DFT results

Q: What does r2SCAN+rVV10 give for a neutral P atom on Si's site in clean Si(001)-2×1, strained by +1.5% in its plane (cell area 2.44 nm²) (remark: the reference's carrier lies at the surface, so it depends on that one's depth)?
A: The Hirshfeld charge of the P atom (in the top atomic layer) is -0.10 e, the Hirshfeld charge of the P atom (in the second atomic layer) is -0.02 e, the Hirshfeld charge of the P atom (in the third atomic layer (between the dimer rows)) is 0.01 e, the Hirshfeld charge of the P atom (in the third atomic layer (under a dimer row)) is -0.01 e, the Hirshfeld charge of the P atom (in the fourth atomic layer (between the dimer rows)) is 0.01 e and the Hirshfeld charge of the P atom (in the fourth atomic layer (under a dimer row)) is -0.02 e.